Computed values

1. diamond cubic Si [Fd-3m], interstitial Ti, charge +2, spin 1, about C3v symmetry, nucleus: Si with 4 Si at 2.35 to 2.36 Å, 4.51 Å from the atom with the most spin, mean of 6 alike: HSE06 (remark: the isotropic part lacks core polarization) isotropic HFCC of ²⁹Si -3.19 MHz, anisotropic part b of the silicon-29 hyperfine interaction (where A∥ = a + 2b) -0.21 MHz
2. 4H-SiC [P6_3mc], F substitutional on C, 4H polytype, charge +2, spin 1/2, on the quasi-cubic site of C, about Cs symmetry, nucleus: Si with 3 C at 1.82 to 1.84 Å, with the most spin, mean of 2 alike: r²SCAN on HSE06 geometries (remark: this charge is never the stable one; the isotropic part lacks core polarization) isotropic HFCC of ²⁹Si -142 MHz, anisotropic part b of the silicon-29 hyperfine interaction (where A∥ = a + 2b) -32.8 MHz
3. alpha-quartz SiO2 [P3221], Mg on Si's site next to interstitial F, charge -2, spin 1/2, about C1 symmetry, nucleus: Si with 4 O at 1.59 to 1.62 Å, 3.25 Å from the atom with the most spin: r²SCAN on HSE06 geometries (remark: the isotropic part lacks core polarization) isotropic HFCC of ²⁹Si 3.79 MHz, anisotropic part b of the silicon-29 hyperfine interaction (where A∥ = a + 2b) -0.37 MHz
4. β-Si3N4, complex of an O interstitial defect and a Si-site vacancy, charge +3, spin 1/2, about C1 symmetry, nucleus: Si with 4 N at 1.71 to 1.89 Å, 2.91 Å from the atom with the most spin: HSE06 (remark: the isotropic part lacks core polarization) isotropic HFCC of ²⁹Si -9.43 MHz, anisotropic part b of the silicon-29 hyperfine interaction (where A∥ = a + 2b) -2.19 MHz